Computed values

One impact of a neutral 15 eV Ar atom on freestanding graphene (normal incidence, impact line 1.10 Å from one top C atom and 1.11 Å from another top C atom, slab at 0 K, at peak force on the projectile) was studied in r2SCAN molecular dynamics (remark: one trajectory, not a mean), where its force on the incident particle equals 19.7 eV/Å, its internuclear distance between the projectile and the closest C atom equals 2.00 angstrom, its projectile position along the inward surface normal, with the highest host atom as zero equals -1.34 angstrom and its projectile's kinetic energy equals 2.74 eV.